First-principles data

| Formula | Space group | System | Theory | Shear modulus [GPa] | Young's modulus [GPa] | expt. |
|---|---|---|---|---|---|---|
| monoclinic CuGeSiP3 | Cm | - | DFT (PBEsol) | 54 | 136 | - |
| triclinic Cs2Ni(NO3)4 | P-1 | - | r2SCAN+rVV10 | 7 | 18 | - |
| RuIr | P-6m2 | - | DFT (r2SCAN) | 176 | 455 | - |
| tetragonal Ni3Pt4Ga | I4/mmm | - | DFT (LDA) | 92 | 247 | - |
| triclinic Li2W2O7 | P-1 | - | DFT (r2SCAN) | 30 | 77 | - |
| Li7W5O16 | P-1 | - | r2SCAN+U | 41 | 106 | - |
| tetragonal ThPd5Al2 | I4/mmm | - | DFT (r2SCAN) | 54 | 146 | - |
| orthorhombic TmTe5 | Cmcm | - | r2SCAN+rVV10 | 10 | 27 | - |
| trigonal RbNa3Ag8 | P3m1 | - | DFT (r2SCAN) | 19 | 49 | - |
| tetragonal BiScSe | P4/nmm | - | r2SCAN+rVV10 | 35 | 86 | - |
| chalcopyrite CdSnAs2 | - | - | r2SCAN+rVV10 | 25 | 66 | Young's modulus = 75.3 GPa |
| cubic TiPtZn2 | Fm-3m | spin polarisation off | DFT (r2SCAN) | 43 | 119 | - |